Calculated properties

| Formula | Space group | Case | Functional | Remark | Result |
|---|---|---|---|---|---|
| Sc3Fe2Si3 | Cmcm | - | DFT (r2SCAN) | - | net spin moment 0.00 μ_B/atom |
| Ca4Pd5P5 | Cmcm | - | r2SCAN+rVV10 | - | formation enthalpy -1.07 eV atom⁻¹ |
| TcIr3(10-10) | P63/mmc | - | DFT (r2SCAN) | - | electron work function 5.35 eV |
| Zr2P | P-62m | - | DFT (r2SCAN) | - | crystal density 6.34 g/cm^3; decomposition energy ΔEd (compound minus competing phases) 52 meV atom⁻¹; crystal binding energy relative to isolated atoms 6.07 eV atom⁻¹; density of states at the Fermi energy 0.61 per eV per atom |
| AgMg2AlS4 | I-42m | - | hybrid DFT (HSE06) | - | net spin moment 0.00 μ_B/atom |
| GaTiTaO6 | P42nm | - | DFT (r2SCAN) | - | ion-clamped dielectric constant (r²SCAN) 5.48 |
| CaCu2O4 | I41/a | - | AMSET without the carriers' screening of phonons (r2SCAN's bands fitted to HSE06's, with spin-orbit coupling) | - | Fröhlich scattering fraction for electrons in the impurity-free crystal at 600 K 96 %; thermoelectric power factor (PF) anisotropy ratio, best/worst axis, with electron doping optimised for the best axis (AMSET, T = 600 K) 1.1; AMSET power factor at 600 K and optimal electron doping along the most favourable axis 8.5 μW/(cm K²); electrical conductivity at an electron concentration of 10¹⁹ cm⁻³ and 600 K (AMSET) 9 S/cm; electron mobility at n = 10¹⁹ cm⁻³ and 600 K (AMSET) 6 cm² V⁻¹ s⁻¹ |
| Y2Ni | Pnma | spin-orbit: if heavy | isotropic Eliashberg theory in r2SCAN | - | r2SCAN-based isotropic Migdal–Eliashberg critical temperature corrected for spin-orbit interaction where applicable 1.9 K |
| LiBC4N4 | P-43m | - | r2SCAN's bands fitted to HSE06's (with spin-orbit coupling) | - | HSE06+SOC band gap of the bands used 8.02 eV |
| mullite-type Bi2Al4O9 | - | - | hybrid DFT (HSE06) | - | formation enthalpy -2.50 eV atom⁻¹ |
| ordered ScIn1.5Al0.5 | Cmmm | - | r2SCAN, for the best-conducting or the mean polarisation | above a zero of ε1 at 1.13 eV that is too damped to count | energy ħω_pl of the lowest plasma resonance (highest-conductivity or mean polarisation) 12.95 eV |
| ordered CdSe0.5S0.5 | Pna21 | - | r2SCAN+rVV10 | - | formation enthalpy -0.75 eV atom⁻¹ |